Simulation summary

We ran revTPSS on Cs12K3Au4 in Im-3m, #229 and found that its volume is 80.9 Å³ per atom.